Computed values

GGA-PBEsol predicts that Ru₃Rh [Pm3̄m] (+2% biaxial strain in the (110) plane) has a V/N of 13.8 Å3/atom.